Computed values

Task: estimate the B3LYP-D4/C-PCM result for the first transition state in the aqueous cleavage of the Al-N bond of AlCl2(H2O)-NHAl(OH)2(H2O) (a cluster model of AlN) by H2O2 (keeping its O-O bond) (3 further explicit waters, etchant at 1 mol/L, a path on which the metal first binds the new group; at this point: Al-O forms and H transfer).
Answer: Al-N bond distance (bond to the leaving group) 1.905 Å, magnitude of the imaginary vibrational frequency 414 1/cm, Al···O distance for the bond being formed 2.069 Å and bond angle between the attacking and departing groups 84 degrees

Q: What does ωB97X-D3(BJ) give for the reactant complex of the gas-phase ligand exchange Nb((CH3)3CN)(N(CH3)2)3 + Al(CH3)2Cl → Nb((CH3)3CN)(N(CH3)2)2Cl + Al(N(CH3)2)(CH3)2 (singlet spin state)?
A: The r(Al–N) for the bond made in the reaction is 1.94 Å and the Mayer bond order for the aluminum–nitrogen bond established in the course of the reaction is 0.57.

Q: What does B3LYP-D4/C-PCM give for the transition state for acid hydrolysis of the Al-N bond of Al(OH)F(H₂O)-NHAl(OH)₂(H₂O) (an AlN cluster model) by H₃O⁺ in water (3 further explicit waters, etchant at 1 mol/L, hydrolysis; at this point: Al-N breaks and H transfer)?
A: The Al-N bond distance (bond to the leaving group) is 2.878 Å and the magnitude of the imaginary vibrational frequency is 177 1/cm.